Calculated properties

crystal, symmetry, system, theory, result
HfZr2GeO8, Cmmm, -, r²SCAN, elastic-constant Debye temperature TD 599.9 K
PbCdSe2, "P63mc, hexagonal", uniaxially strained by -4.5% along [11-20], r²SCAN, cell length a 4.280 Å; length of lattice vector c 15.70 Å; D_calc 6.605 g/cm^3; avg. NN distance rNN 2.710 Å; shortest Cd nearest-neighbour distance 2.658 Å; distance from Cd to its farthest first-shell neighbor 2.674 Å
InScN2, "P-3m1, trigonal", "P-3m1-ordered, unlike-pair fraction 25%", SevenNet-l3i5 (machine-learned potential), formation energy per atom -0.81 eV/atom
K2BaMnV2O8, "P-3m1, trigonal", -, EV93, maximum site-projected spin moment 4.420 μB
K4CuAgSbBi, "Cm, monoclinic", "ε = +1.5% along [001], all other strain components zero", HSE06, computed Eg (direct) 1.755 eV
InAl2Ga2Sb3As2, Cm, -, r²SCAN, "D_calc 4.968 g/cm^3; avg. NN distance rNN 2.559 Å; cell length a 22.29 Å; unit-cell edge length b 4.269 Å; length of lattice vector c 6.006 Å; ∠(a, c) of the conventional cell 105.6 °"
BaAg2SnSe3Te, "P1, triclinic", -2% (001) biaxial strain, r²SCAN, distance from Te to its farthest first-shell neighbor 3.064 Å; strain component in the direction normal to (001) 1.460 %
GdCoPb5, "P4/mmm, tetragonal", "(001)-plane biaxial strain: +2%, cell clamped out of plane", HISS, electronic DOS in a window of about ±0.2 eV centered on the Fermi energy 0.408 states/eV per atom; maximum site-projected spin moment 7.209 μB